Calculated properties

α-cristobalite SiO2(101) with 4.9 single silanols per nm², band of the Si-O stretch of OH bonded to Si (mixed with the motion of the slab's own bonds; the higher in wavenumber of 2 such; 2 modes per cell) at the reacting site before the step O-HfCl3* + HCOOH → O-HfCl2(O2CH)* + HCl (earlier: HfCl4 binds at O-H and loses Cl as HCl), 1.6 nm² cell
functional: r2SCAN+rVV10
remark: not checked against measurements
absolute IR intensity A per cell (E-field perpendicular to the surface): 18 km/mol